First-principles data

formula & symmetry & method & bulk modulus B$_{0}$ [GPa] \\
\hline
SnGe$_{2}$Si$_{9}$ & P31m & r²SCAN & 86 \\
In4Ga2Al2SbAs7 & Amm2 & MACE-MPA-0 (machine-learned potential) & 56 \\
Cs$_{3}$RbBr$_{2}$I$_{2}$ & R-3m & PET-MAD-S 1.6 (machine-learned potential) & 10 \\
In$_{2}$Al$_{3}$As$_{5}$ & R3m & PET-OMAD-S (machine-learned potential) & 61 \\
LaYSb$_{2}$ & R-3m & MACE-MPA-0 (machine-learned potential) & 54 \\
In$_{4}$GaAlN$_{6}$ & Cm & GFN1-xTB (tight binding) & 83 \\
Hf$_{2}$VC$_{3}$ & P2/m & PET-OMAD-S (machine-learned potential) & 260 \\
barium orthostannate (Ba$_{2}$SnO$_{4}$) & Pbam & GGA-PBE & 89 \\
In$_{2}$Al$_{3}$P$_{4}$As & Imm2 & PET-OMat-S (machine-learned potential) & 70 \\
Nb$_{4}$As$_{3}$P & C2 & SevenNet-l3i5 (machine-learned potential) & 177 \\
Lu6AlGaO12 & R-3 & GGA-PBEsol & 170 \\
Hf$_{2}$SiGeO$_{8}$ & Cmmm & GGA-PBEsol & 243 \\
Li$_{2}$PdH$_{4}$ & I4/mmm & GGA-PBE & 32 \\
MoGeSi & C2/m & MACE-MPA-0 (machine-learned potential) & 189 \\
YScTaNbO$_{8}$ & P2 & SevenNet-0 (machine-learned potential) & 137 \\
Hf$_{3}$CN$_{2}$ & Immm & PET-MAD-S 1.6 (machine-learned potential) & 225 \\